Calculated properties

WC predicts that lithium niobate [C2/m] (+1% biaxial strain in the (001) plane) has a calculated smallest direct gap of 3.604 eV. As measured, unstrained LiNbO3 (R3c) has a smallest direct gap of 3.8 eV (single crystal, optical absorption).
PBE+D3 predicts that Ga<sub>2</sub>InAlS<sub>6</sub> [R3] has a calculated band gap of 0.76 eV.
PBE+D3(BJ) gives BiSb<sub>3</sub>Se<sub>6</sub> [R3m] (-4.5% biaxial strain in the (0001) plane) an energy relative to the unstrained cell of 33.27 meV/atom and a mean in-plane stress, positive in tension of -4.597 GPa.
GFN1-xTB (tight binding) predicts that ordered W<sub>0.875</sub>Mo<sub>0.125</sub> [P-4m2] (+0.8% uniaxial strain along [001]) has an energy relative to the unstrained cell of 1.855 meV/atom and a uniaxial stress, positive in tension of 3.946 GPa.